DFT (PBEsol) run on Bi3AsS3 (space group P21/m, #11) finished: shear modulus (Hill average) = 26.41 GPa, Young's modulus (Hill average) = 66.50 GPa, Poisson's ratio (Hill average) = 0.259, longitudinal speed of sound in a polycrystal = 3.367 km/s, transverse speed of sound in a polycrystal = 1.921 km/s, elastic Debye temperature = 213.3 K
r²SCAN+D4 run on C4H10N12O8 (space group C2/c, #15), under 6 GPa pressure finished: hole mass (harmonic mean over directions) = 1.920 m_e
PET-OMat-S (machine-learned potential) run on AgCd2AlSe4 (space group Cm, #8) (remark: without LO-TO splitting) finished: top optical phonon = 357 cm-1
HSE06+BSE run on Föppl-structure lithium peroxide, +0.75% uniaxial strain parallel to [1-100] finished: binding energy of the lowest direct exciton = 2.571 eV
DFT-LDA run on MoCrPt6 (space group P4/mmm, #123) finished: density of states within about 0.2 eV of the Fermi level = 0.967 states/eV per atom, spin polarisation near the Fermi level = 41.38 %, largest spin moment on one atom = 2.980 μB
DFT-LDA run on In3Se2 (space group R-3m) finished: volume = 24.8 Å³/atom
SCAN run on cubic scandium dodecaboride, under 3 GPa pressure finished: density of states within about 0.4 eV of the Fermi level = 0.076 states/eV per atom
r²SCAN+D3(BJ) run on C4H6N2Te3 (space group P21/c) finished: hole mass (harmonic mean over directions) = 1.349 m_e
PET-OMat-S (machine-learned potential) run on AlGaSnBi2 (space group P42/mmc, #131) finished: bulk modulus = 47 GPa
DFT (PBEsol) run on RbMgCuTe2 (space group I-4m2) finished: static permittivity = 11.5
WC run on PZO (PbZrO3) (space group R-3c, #167) finished: hole mass (harmonic mean over directions) = 0.713 m_e
SOGGA run on AgCuSnTe3 (space group P21/m, #11) finished: density of states within about 0.4 eV of the Fermi level = 0.434 states/eV per atom
DFT (PBEsol) run on MnFe2CoNi2 (space group Pmmm, #47) finished: density = 8.506 g/cm³, mean distance to the nearest neighbour = 2.457 Å, lattice constant a = 2.633 Å, lattice constant b = 3.242 Å, lattice constant c = 7.845 Å, mean distance from the Co site to its 12 nearest neighbours = 2.496 Å
DFT (r2SCAN) run on In6NSb5 (space group Pmm2, #25) finished: density of states within about 0.4 eV of the Fermi level = 0.122 states/eV per atom
HISS run on TaRuCoAl (space group Pmmm, #47) finished: density of states within about 0.2 eV of the Fermi level = 0.298 states/eV per atom, spin polarisation near the Fermi level = 82.92 %, largest spin moment on one atom = 1.601 μB
WC run on vanadium(III) oxide chloride (VOCl), sheet finished: work function = 5.29 eV